First-principles data

With HSE06, we obtain for Nb on Hf's site next to Sr on Hf's site in monoclinic HfO2 [P21/c] (charge 0, spin 1/2, about C1 symmetry, nucleus: Hf with 7 O at 2.03 to 2.22 Å, 3.08 Å from the atom with the most spin) (remark: this charge is never the stable one; the isotropic part lacks core polarization) an isotropic ¹⁷⁷Hf hyperfine coupling a of -7.02 MHz and an axial ¹⁷⁷Hf hyperfine coupling b (A∥ = a + 2b) of -0.33 MHz.